Computed values

Compound; Space group; System; Method; Remark; Result
NbSiSb; P4/nmm; (100) surface, 3.6 Å film; LDA; doubtful: it includes the strain energy of another functional's geometry; surface energy 1.85 J/m²
rhombohedral Pt3NiO8; R-3m; -; rVV10; without LO-TO splitting; highest zone-center phonon frequency 582 cm⁻¹